Simulation summary

monoclinic KO3Cl(010) slab, 8.4 Å slab
functional: PBE+D3
CBM depth below vacuum: 2.04 eV